First-principles data

With HSE06, we obtain for Ca$_{3}$Ga$_{2}$Sb$_{4}$ (C2/c) a calculated band gap of 0.3 eV.

Calculations on K2Ti2Sn2O7 (P-3m1) with r2SCAN yield a calculated band gap of 2.8 eV.

Calculations on K$_{5}$AmO$_{5}$ (C2/m) with HSE06 yield a calculated band gap of 2.6 eV.

Calculations on Tb2RuGe2 (C2/m) with HSE06 (remark: 4f levels left out) yield a calculated band gap of 0.0 eV.

Calculations on Sm$_{3}$Ru (Pnma) with r2SCAN (remark: 4f levels left out) yield a calculated band gap of 0.0 eV.

With HSE06, we obtain for AgAuSn$_{2}$Te$_{4}$ (P2/m) a calculated band gap of 0.0 eV.

Calculations on Sc$_{11}$Ni$_{4}$Ga$_{9}$ (Cmmm) with r2SCAN yield a calculated band gap of 0.0 eV.

With HSE06, we obtain for Si (P222$_{1}$) a calculated band gap of 1.4 eV. As measured, Si (diamond-type) has a band gap of 1.1 eV (indirect).

Calculations on Ba$_{5}$(O$_{2}$)(PO$_{4}$)$_{3}$ (P6$_{3}$/m) with HSE06 yield a calculated band gap of 2.5 eV.

With r2SCAN, we obtain for TaCo$_{3}$Zn$_{2}$ (Cmmm) a calculated band gap of 0.0 eV.

With HSE06, we obtain for Li$_{2}$ZrCl$_{6}$ (P$\bar{3}$1c) a calculated band gap of 4.8 eV.

With HSE06, we obtain for Zr$_{4}$SnN$_{2}$S (P$\bar{6}$m2) a calculated band gap of 0.0 eV.

Calculations on Sc$_{3}$TaCo$_{4}$ (P4/mmm) with r2SCAN yield a calculated band gap of 0.0 eV.

Calculations on CoRuO4 (P21/c) with HSE06 yield a calculated band gap of 1.6 eV.

Calculations on BaPt$_{2}$Ge$_{2}$ (Cmcm) with r2SCAN yield a calculated band gap of 0.0 eV.

Calculations on Cs$_{3}$MnCl$_{6}$ (I4/mmm) with r2SCAN+U+rVV10 yield a calculated band gap of 1.5 eV.

Calculations on TiRh5Zn4 (P4/mmm) with r2SCAN yield a calculated band gap of 0.0 eV.

Calculations on Cs$_{4}$PaU$_{3}$O$_{12}$ (Im$\bar{3}$m) with r2SCAN+U yield a calculated band gap of 2.4 eV.

With HSE06, we obtain for Sr$_{2}$CuN$_{2}$ (I4/mmm) a calculated band gap of 0.0 eV.

With r2SCAN+U, we obtain for Fe6O5F7 (C2) a calculated band gap of 1.1 eV.

Calculations on MnZrO3 (R3c) with r2SCAN+U yield a calculated band gap of 3.6 eV.

Calculations on Gd$_{3}$Si$_{2}$O$_{6}$Cl$_{5}$ (C2/m) with HSE06 yield a calculated band gap of 6.2 eV.

Calculations on CsKSe (Pnma) with HSE06 yield a calculated band gap of 3.2 eV.

Calculations on ordered In$_{1.5}$Ga$_{0.5}$F$_{3}$ (Fm$\bar{3}$m) with HSE06 yield a calculated band gap of 2.9 eV.